Calculated properties

| crystal | symmetry | theory | result |
|---|---|---|---|
| K4MgZnSn2 | C2/m | r²SCAN | mass per unit volume 2.71 g/cc; formation energy with respect to competing phases -2 meV per atom; cohesive energy E$_c$ 1.89 eV/atom |
| Pt$_3$Ir$_3$Na$_2$B$_4$ | No. 191 | r²SCAN | B$_0$ 210 GPa |
| NaBe2(BO3)F2 | R32 | r2SCAN+rVV10 | mass per unit volume 2.70 g/cc; formation energy with respect to competing phases 18 meV per atom; cohesive energy E$_c$ 5.84 eV/atom |
| Cs9Cr2P4H5 | I4/mmm | r2SCAN+rVV10 | mass per unit volume 3.61 g/cc; formation energy with respect to competing phases 61 meV per atom; cohesive energy E$_c$ 2.38 eV/atom |